Simulation summary

Calculations on half-Heusler PdScSb (+2.25% biaxial strain in the (110) plane, other dimensions held) with LDA yield a calculated min. direct gap of 0.986 eV.
With MACE-MPA-0+D3(BJ) (machine-learned potential), we obtain for Hf2PbBaO6 (Pmm2) (+1.6% uniaxial strain along [001]) an average volume per atom of 14.6 Å^3/atom.